Relaxed structures from a DFT study of Ge on Si's site next to interstitial F in SiC (P63mc); 4H polytype, on the Si site with 4 C at 1.88 to 1.89 Å

They can include metastable forms, forms that only their symmetry keeps from distorting, and reference structures, such as a clean host or a free molecule. Many lattices were held, and may come from another functional. Learned potentials proposed many of the starting structures, and made any amorphous part.

A supercell with the defect (80 C, 1 F, 1 Ge and 79 Si atoms, charge -1), relaxed in r2SCAN:
161
Lattice="-6.1558 10.6622 0 7.6948 -2.6655 -10.0772 -12.3116 -5.3311 0" pbc="T T T"
Si -0.02 -5.327 -10.073
Si 1.531 -2.622 -10.054
Si -7.723 2.648 -10.053
Si -4.623 2.645 -10.072
Si -1.504 2.637 -10.053
Ge -3.075 5.331 -10.068
C -6.156 -5.33 -8.192
C -3.077 -5.332 -8.198
C -7.694 -2.664 -8.192
C -4.615 -2.663 -8.193
C -1.535 -2.664 -8.193
C 1.541 -2.65 -8.168
C 4.615 -2.667 -8.193
C -9.237 -0.001 -8.191
C -6.156 0.002 -8.198
C -3.075 0.004 -8.193
C 0.003 0.002 -8.185
C 3.076 0.002 -8.195
C -10.777 2.663 -8.192
C -7.71 2.657 -8.17
C -4.617 2.663 -8.18
C -1.525 2.661 -8.167
C 1.539 2.665 -8.19
C -6.159 5.333 -8.18
C -0.001 5.331 -8.188
C -3.075 5.333 -8.106
Si -4.614 -6.221 -7.565
Si -6.154 -3.552 -7.556
Si -3.074 -3.556 -7.566
Si 0.002 -3.551 -7.555
Si -7.694 -0.884 -7.564
Si -4.617 -0.882 -7.566
Si -1.538 -0.887 -7.559
Si 4.612 -0.889 -7.565
Si -6.16 1.777 -7.556
Si -3.076 1.779 -7.554
Si 3.077 1.776 -7.563
Si -7.698 4.44 -7.555
Si 1.539 4.441 -7.557
Si -0.003 7.109 -7.557
Si 1.539 -0.881 -7.546
Si -9.242 1.773 -7.549
Si 0.005 1.774 -7.545
Si -4.624 4.439 -7.542
Si -1.531 4.439 -7.537
Si -3.079 7.117 -7.539
C -7.705 -6.224 -5.68
C -9.243 -3.558 -5.679
C -6.155 -3.552 -5.666
C -3.069 -3.558 -5.681
C -10.773 -0.889 -5.661
C -7.696 -0.878 -5.679
C -4.616 -0.876 -5.68
C -1.539 -0.887 -5.664
C 1.536 -0.884 -5.656
C -12.314 1.778 -5.661
C -9.239 1.776 -5.659
C -6.158 1.779 -5.664
C -3.077 1.782 -5.661
C 0 1.775 -5.654
C -10.766 4.438 -5.68
C -7.695 4.442 -5.664
C -4.622 4.441 -5.651
C -6.152 7.108 -5.662
C -1.533 4.442 -5.647
C -3.079 7.113 -5.65
Si -6.157 -5.348 -5.06
Si -7.711 -2.657 -5.058
Si -4.599 -2.654 -5.056
Si -9.233 -5.328 -5.034
Si -1.535 -2.668 -5.042
Si -12.309 0.002 -5.032
Si -9.231 0.001 -5.037
Si -6.156 0.002 -5.039
Si -3.079 0.005 -5.042
Si -0.001 0 -5.032
Si -13.853 2.669 -5.034
Si -10.771 2.668 -5.037
Si -7.696 2.666 -5.038
Si -4.62 2.664 -5.035
Si -1.538 2.666 -5.032
Si 1.539 2.663 -5.036
Si -9.233 5.332 -5.04
Si -6.159 5.331 -5.035
Si -3.079 5.331 -5.035
Si -4.617 8 -5.033
C -9.236 -5.333 -3.152
C -7.77 -2.626 -3.217
C -4.539 -2.62 -3.21
C -6.157 0.006 -3.159
C -3.069 0.02 -3.157
C -7.694 2.666 -3.152
C -12.315 5.246 -3.217
C -9.228 5.328 -3.159
C -7.673 7.995 -3.157
C -10.79 -2.666 -3.149
C -12.311 0.002 -3.146
C -9.239 0.01 -3.149
C -0.002 0 -3.146
C -13.858 2.651 -3.148
C -10.765 2.657 -3.15
C -4.618 2.665 -3.148
C -1.542 2.67 -3.147
C -6.155 5.331 -3.147
C -3.08 5.326 -3.148
C -4.612 7.995 -3.147
Si -10.768 -4.446 -2.519
Si -7.672 -4.431 -2.518
Si -12.317 -1.776 -2.519
Si -9.251 -1.768 -2.537
Si -6.163 -1.797 -2.527
Si -3.048 -1.761 -2.549
Si -13.854 0.884 -2.519
Si -10.768 0.891 -2.519
Si -7.689 0.887 -2.522
Si -4.622 0.884 -2.522
Si -1.537 0.896 -2.519
Si -12.311 3.534 -2.537
Si -15.387 3.559 -2.519
Si -9.23 3.56 -2.521
Si -6.157 3.553 -2.521
Si -3.082 3.552 -2.518
Si -10.792 6.222 -2.527
Si -7.699 6.217 -2.522
Si -4.617 6.218 -2.519
Si -6.147 8.883 -2.52
F -6.148 -3.55 -1.876
C -9.171 8.921 -0.655
C -10.784 -4.446 -0.623
C -12.315 -1.774 -0.625
C -9.25 -1.773 -0.633
C -6.215 -1.673 -0.603
C -13.851 0.884 -0.625
C -10.772 0.889 -0.624
C -7.699 0.904 -0.623
C -4.613 0.898 -0.624
C -1.536 0.899 -0.624
C -15.394 3.544 -0.622
C -12.314 3.538 -0.633
C -9.221 3.542 -0.623
C -6.154 3.555 -0.625
C -3.077 3.557 -0.624
C -10.711 6.116 -0.603
C -13.913 6.182 -0.579
C -7.683 6.218 -0.622
C -4.613 6.216 -0.624
C -6.145 8.884 -0.625
Si -13.849 -2.66 -0.001
Si -10.776 -2.666 -0.008
Si -12.31 0.001 -0.003
Si -9.232 0.001 -0.006
Si -3.072 0.01 -0.007
Si -0.004 -0.001 -0.003
Si -13.851 2.663 -0.007
Si -10.77 2.667 -0.006
Si -7.694 2.665 -0.001
Si -4.615 2.669 -0.004
Si -6.151 5.331 -0.002
Si -3.075 5.331 -0.001
Si -7.681 7.998 -0.005
Si -4.615 7.992 -0.002
